Simulation summary

[rev-vdW-DF2] BF_ads on iridium (211): adsorbate net charge from Bader charge analysis = 0.12 e, adsorption-induced work function change at a coverage of one adsorbate per 1.09 nm² = 0.17 eV, largest harmonic frequency of the adsorbed species = 1152 cm⁻¹